First-principles data

1. SrY2O4(100) (Pnma) on top of Li2CeN2(0001) (P-3m1): r2SCAN+rVV10 interface separation energy 1.39 J/m^2, shortest interatomic distance across the interface 1.80 angstrom, interface dipole barrier -0.424 eV